DFT results

## Ba5CaO6 in C2/m
rigid-ion Morse (force field) results
Voigt–Reuss–Hill shear modulus: 32.42 GPa
modulus of elasticity (Hill average): 82.87 GPa
maximum zone-centre vibrational frequency of the computational cell: 442.0 cm^-1
polycrystalline Poisson's ratio ν (Hill average): 0.278
longitudinal acoustic velocity (polycrystalline average): 4.245 km/s
shear sound speed (polycrystalline): 2.354 km/s